DFT results

compound & symmetry & system & theory & static dielectric constant \\
\hline
Pt2IBr3 & P1 & - & r2SCAN & 6.7 \\
MgZnSeS & P1 & +2.4% biaxial strain in the (001) plane & PBEsol & 10.1 \\